Simulation summary

Within PBEsol, the neutral O vacancy (site 1 of 3) in ZrTi2O6 in C2 (36-atom host supercell) is found to have a mean outward displacement of first-shell atoms from the defect site of -0.159 Å and a maximum atomic displacement in the host lattice of 0.344 Å.

Within r2SCAN, the neutral Na vacancy in NaCrSi2O6 in C2/c (40-atom host supercell) is found to have a mean outward displacement of first-shell atoms from the defect site of 0.047 Å and a maximum atomic displacement in the host lattice of 0.090 Å.

The neutral Pt vacancy (site 3 of 3) in Pt5Sn in C2/m (36-atom host supercell) was studied in r2SCAN, where its mean outward displacement of first-shell atoms from the defect site equals -0.071 Å and its maximum atomic displacement in the host lattice equals 0.156 Å.

A neutral Rh-on-Pd antisite defect in Fe4RhPd4 in I4/mmm (27-atom host supercell) was studied in r2SCAN, where its mean outward displacement of first-shell atoms from the defect site equals -0.013 Å and its maximum atomic displacement in the host lattice equals 0.047 Å.